Computed values

1. monoclinic hafnium titanium telluride Hf$_3$TiTe$_8$ (#12): rev-vdW-DF2 mean distance from the Hf site to its 6 nearest neighbours 2.873 Å
2. monoclinic hafnium platinum selenide HfPt$_2$Se$_6$ (#12): r²SCAN+D3(BJ) mean distance from the Hf site to its 6 nearest neighbours 2.659 Å
3. monoclinic Zr$_2$HfS$_4$Se$_2$ (#8): r²SCAN+D3(BJ) mean distance from the Hf site to its 6 nearest neighbours 2.599 Å